According to r²SCAN, an O atom (bonded to 3 Ga; 3.53 Å from the defect) at interstitial H (charge +1; as a hydroxyl; nearest metals Zn at 2.3 Å, Ga at 2.4 Å, Ga at 2.9 Å, Zn at 3.0 Å and Ga at 3.1 Å) in amorphous gallium-zinc oxide (2:1 Ga:Zn) (remark: not checked against measurements; a learned potential made the glass; includes a lasting rearrangement of the glass; without the cell's charged background, about 0.2 eV higher per unit of positive charge; with the core hole its sign may differ) has an initial-state O 1s binding-energy shift (relative to its element's mean in the defect-free film) of 0.90 eV and an initial-state O 1s binding-energy shift (relative to the same atom without the defect) of -0.03 eV.
According to r²SCAN, an O atom (bonded to 3 Ga; 2.81 Å from the defect) at interstitial H (charge -1; as H on metal; nearest metals Ga at 1.6 Å, Ga at 2.3 Å, Ga at 2.8 Å, Ga at 2.9 Å and Zn at 3.0 Å) in amorphous Ga-Zn oxide (Ga:Zn = 5:1) (remark: not checked against measurements; a learned potential made the glass; usually not the lowest form at this charge; without the cell's charged background, about 0.2 eV higher per unit of positive charge; with the core hole its sign may differ) has an initial-state O 1s binding-energy shift (relative to its element's mean in the defect-free film) of 0.24 eV and an initial-state O 1s binding-energy shift (relative to the same atom without the defect) of -0.04 eV.
At the r²SCAN level, an O atom (bonded to 2 Ga and 1 Zn; 3.35 Å from the defect) at an O vacancy (charge +2; the missing O was bonded to 2 In and 1 Ga; nearest metals In at 2.2 Å, Ga at 2.8 Å, In at 3.0 Å, Zn at 3.2 Å and Ga at 3.3 Å) in amorphous In-Ga-Zn oxide (In:Ga:Zn = 1:3:2) (remark: not checked against measurements; a learned potential made the glass; without the cell's charged background, about 0.2 eV higher per unit of positive charge; with the core hole its sign may differ) shows an initial-state O 1s binding-energy shift (relative to its element's mean in the defect-free film) of -0.18 eV and an initial-state O 1s binding-energy shift (relative to the same atom without the defect) of 0.05 eV.
At the r²SCAN level, an O atom (bonded to 1 In, 1 Ga and 1 Zn; 3.85 Å from the defect) at an O vacancy (charge +2; the missing O was bonded to 1 In and 3 Ga; nearest metals Ga at 2.1 Å, Ga at 2.2 Å, Ga at 2.3 Å, In at 2.5 Å and Ga at 3.1 Å) in amorphous In-Ga-Zn oxide (In:Ga:Zn = 1:4:1) (remark: not checked against measurements; a learned potential made the glass; includes a lasting rearrangement of the glass; without the cell's charged background, about 0.2 eV higher per unit of positive charge; with the core hole its sign may differ) shows an initial-state O 1s binding-energy shift (relative to its element's mean in the defect-free film) of -0.60 eV and an initial-state O 1s binding-energy shift (relative to the same atom without the defect) of -0.26 eV.
According to r²SCAN, an O atom (bonded to 3 In and 1 Zn; 3.01 Å from the defect) at interstitial H (charge -1; as a hydroxyl; nearest metals In at 2.6 Å, In at 3.0 Å, In at 3.0 Å, In at 3.3 Å and In at 3.3 Å) in amorphous indium-zinc oxide (5:1 In:Zn) (remark: not checked against measurements; a learned potential made the glass; the structure isn't a minimum in HSE06; it may ionize in a larger cell; metals trap two of the electrons, and in HSE06 such forms are almost never as stable as charge +1; includes a lasting rearrangement of the glass; without the cell's charged background, about 0.2 eV higher per unit of positive charge; with the core hole its sign may differ) has an initial-state O 1s binding-energy shift (relative to its element's mean in the defect-free film) of 0.09 eV and an initial-state O 1s binding-energy shift (relative to the same atom without the defect) of 0.15 eV.
According to r²SCAN, an O atom (bonded to 3 Zn; 3.95 Å from the defect) at interstitial H (charge +1; as a hydroxyl; nearest metals Zn at 2.6 Å, Zn at 2.6 Å, Zn at 2.7 Å, Zn at 3.1 Å and Ga at 3.4 Å) in amorphous gallium-zinc oxide (1:5 Ga:Zn) (remark: not checked against measurements; a learned potential made the glass; includes a lasting rearrangement of the glass; without the cell's charged background, about 0.2 eV higher per unit of positive charge; with the core hole its sign may differ) has an initial-state O 1s binding-energy shift (relative to its element's mean in the defect-free film) of -0.52 eV and an initial-state O 1s binding-energy shift (relative to the same atom without the defect) of -0.01 eV.
At the r²SCAN level, an O atom (bonded to 1 In and 3 Zn; 3.04 Å from the defect) at interstitial H (charge -1; as a hydroxyl; nearest metals Zn at 2.3 Å, Zn at 2.5 Å, In at 2.6 Å, In at 2.6 Å and In at 2.8 Å) in amorphous indium-zinc oxide (1:2 In:Zn) (remark: not checked against measurements; a learned potential made the glass; it may ionize in a larger cell; metals trap two of the electrons, and in HSE06 such forms are almost never as stable as charge +1; includes a lasting rearrangement of the glass; without the cell's charged background, about 0.2 eV higher per unit of positive charge; with the core hole its sign may differ) shows an initial-state O 1s binding-energy shift (relative to its element's mean in the defect-free film) of 0.27 eV and an initial-state O 1s binding-energy shift (relative to the same atom without the defect) of 0.18 eV.
According to r²SCAN, an O atom (bonded to 1 In, 1 Ga and 1 Zn; 2.89 Å from the defect) at an O vacancy holding one H (charge +1; as H on metal; the missing O was bonded to 1 In, 2 Ga and 1 Zn; nearest metals Ga at 1.8 Å, Zn at 2.2 Å, In at 2.4 Å, Ga at 3.1 Å and Zn at 3.5 Å) in amorphous In-Ga-Zn oxide (In:Ga:Zn = 2:3:1) (remark: not checked against measurements; a learned potential made the glass; includes a lasting rearrangement of the glass; without the cell's charged background, about 0.2 eV higher per unit of positive charge; with the core hole its sign may differ) has an initial-state O 1s binding-energy shift (relative to its element's mean in the defect-free film) of -0.08 eV and an initial-state O 1s binding-energy shift (relative to the same atom without the defect) of 0.01 eV.
According to r²SCAN, an O atom (bonded to 1 In and 2 Ga; 3.23 Å from the defect) (the higher in shift of 2 such) at an O vacancy (charge 0; the missing O was bonded to 3 Ga; nearest metals Ga at 1.5 Å, Ga at 1.6 Å, Ga at 2.6 Å, In at 3.1 Å and Ga at 3.4 Å) in amorphous In-Ga oxide (In:Ga = 1:2) (remark: not checked against measurements; a learned potential made the glass; with the core hole its sign may differ) has an initial-state O 1s binding-energy shift (relative to its element's mean in the defect-free film) of -0.18 eV and an initial-state O 1s binding-energy shift (relative to the same atom without the defect) of -0.43 eV.
At the r²SCAN level, an O atom (bonded to 3 Ga; 2.55 Å from the defect) at interstitial H (charge +1; as a hydroxyl; nearest metals Ga at 2.4 Å, Ga at 2.5 Å, Ga at 2.6 Å, Ga at 3.0 Å and Ga at 3.4 Å) in amorphous indium-gallium oxide (1:5 In:Ga) (remark: not checked against measurements; a learned potential made the glass; without the cell's charged background, about 0.2 eV higher per unit of positive charge; with the core hole its sign may differ) shows an initial-state O 1s binding-energy shift (relative to its element's mean in the defect-free film) of -0.68 eV and an initial-state O 1s binding-energy shift (relative to the same atom without the defect) of 0.04 eV.
At the r²SCAN level, an O atom (bonded to 3 In; 3.50 Å from the defect) at interstitial H (charge +1; as a hydroxyl; nearest metals In at 2.3 Å, Ga at 2.4 Å, Ga at 2.7 Å, In at 3.0 Å and In at 3.2 Å) in amorphous indium-gallium oxide (2:1 In:Ga) (remark: not checked against measurements; a learned potential made the glass; without the cell's charged background, about 0.2 eV higher per unit of positive charge; with the core hole its sign may differ) shows an initial-state O 1s binding-energy shift (relative to its element's mean in the defect-free film) of -0.29 eV and an initial-state O 1s binding-energy shift (relative to the same atom without the defect) of -0.05 eV.
At the r²SCAN level, an O atom (bonded to 1 In and 2 Ga; 3.56 Å from the defect) (the lower in shift of 2 such) at an O vacancy holding two H (charge +2; as one H on metal and a hydroxyl; the missing O was bonded to 1 In, 1 Ga and 1 Zn; nearest metals Zn at 1.9 Å, Ga at 2.1 Å, In at 2.9 Å, Ga at 3.3 Å and Ga at 3.3 Å) in amorphous In-Ga-Zn oxide (In:Ga:Zn = 1:2:1) (remark: not checked against measurements; a learned potential made the glass; without the cell's charged background, about 0.2 eV higher per unit of positive charge; with the core hole its sign may differ) shows an initial-state O 1s binding-energy shift (relative to its element's mean in the defect-free film) of -0.21 eV and an initial-state O 1s binding-energy shift (relative to the same atom without the defect) of -0.05 eV.
At the r²SCAN level, an O atom (bonded to 4 In; 2.64 Å from the defect) at an O vacancy holding one H (charge +1; as H on metal; the missing O was bonded to 3 In and 1 Zn; nearest metals Zn at 2.0 Å, In at 2.1 Å, In at 2.2 Å, In at 2.8 Å and In at 3.5 Å) in amorphous indium-zinc oxide (2:1 In:Zn) (remark: not checked against measurements; a learned potential made the glass; without the cell's charged background, about 0.2 eV higher per unit of positive charge; with the core hole its sign may differ) shows an initial-state O 1s binding-energy shift (relative to its element's mean in the defect-free film) of -0.18 eV and an initial-state O 1s binding-energy shift (relative to the same atom without the defect) of 0.10 eV.
According to r²SCAN, an O atom (neighbours Ga at 1.95 Å (which has 5 O), Zn at 2.11 Å (3 O), In at 2.34 Å (5 O), In at 2.36 Å (6 O), In at 2.46 Å (5 O); 2.1 Å from the defect) at an O vacancy (charge 0; the missing O was bonded to 2 In and 1 Zn; nearest metals Zn at 1.3 Å, In at 2.1 Å, In at 2.2 Å, Ga at 2.9 Å and Ga at 3.0 Å) in amorphous multicomponent oxide with In, Ga and Zn cations in a mole ratio of 2:1:3 (remark: not checked against measurements; a learned potential made the glass; with the core hole its sign may differ) has an initial-state O 1s binding-energy shift (relative to its element's mean in the defect-free film) of 0.45 eV and an initial-state O 1s binding-energy shift (relative to the same atom without the defect) of 0.55 eV.
According to r²SCAN, an O atom (neighbours Ga at 1.82 Å (which has 4 O), Zn at 1.93 Å (4 O), Ga at 1.93 Å (4 O); 2.91 Å from the defect) at an O vacancy (charge 0; the missing O was bonded to 2 In and 1 Ga; nearest metals Ga at 1.5 Å, In at 1.7 Å, In at 2.2 Å, Ga at 3.3 Å and Ga at 3.5 Å) in amorphous multicomponent oxide with In, Ga and Zn cations in a mole ratio of 1:1:2 (remark: not checked against measurements; a learned potential made the glass; with the core hole its sign may differ) has an initial-state O 1s binding-energy shift (relative to its element's mean in the defect-free film) of 0.09 eV and an initial-state O 1s binding-energy shift (relative to the same atom without the defect) of -0.47 eV.
According to r²SCAN, an O atom (bonded to 1 Ga and 2 Zn; 3.95 Å from the defect) at an O vacancy (charge 0; the missing O was bonded to 3 Ga; nearest metals Ga at 1.6 Å, Ga at 1.7 Å, Ga at 2.4 Å, Zn at 3.0 Å and Zn at 3.4 Å) in amorphous gallium-zinc oxide (1:1 Ga:Zn) (remark: not checked against measurements; a learned potential made the glass; with the core hole its sign may differ) has an initial-state O 1s binding-energy shift (relative to its element's mean in the defect-free film) of -0.27 eV and an initial-state O 1s binding-energy shift (relative to the same atom without the defect) of 0.05 eV.